Calculations on the initial uptake of MoCl5 after the inhibitor ethanol (100 Pa; a layer with a one-molecule gap in each cell wherever it stays) on adsorbate-free TiN(100) paired with non-crystalline SiO2 bearing 4.1 OH per square nanometre (gas-phase precursor at a pressure of 10 Pa) with transition-state theory on r²SCAN+rVV10 (no better than guessing on published processes) (remark: this method missed its lab check on sticking probabilities; first steps on ideal surfaces, not a film's selectivity; one patch of a glass that a learned potential made; the slab has a lower form; this approach missed its lab check on selectivity; uptake on TiN(100) is rough) yield a log10 of the uptake rate on TiN(100) over that on SiO2 (250 °C) of 1.0.